crystal	space group	system	method	remark	isotropic ²⁹Si hyperfine coupling a [MHz]	axial ²⁹Si hyperfine coupling b (A∥ = a + 2b) [MHz]
diamond cubic elemental silicon	Fd-3m, No. 227	Mn–Ga defect pair (Mn(i)–Ga(Si)), charge +1, spin 5/2, about C3v symmetry, nucleus: Si with 4 Si at 2.34 to 2.42 Å and 1 Mn at 2.52 Å, 2.52 Å from the atom with the most spin, mean of 3 alike	r2SCAN on HSE06 geometries	the isotropic part lacks core polarization	2.65	1.00
4H-carborundum	-	Nb incorporated on the Si sublattice, 4H polytype, charge 0, spin 1/2, on the quasi-cubic site of Si, about C1 symmetry, nucleus: Si with 4 C at 1.86 to 1.89 Å, 3.21 Å from the atom with the most spin	r2SCAN on HSE06 geometries	not fully relaxed; the isotropic part lacks core polarization	-56.7	-2.47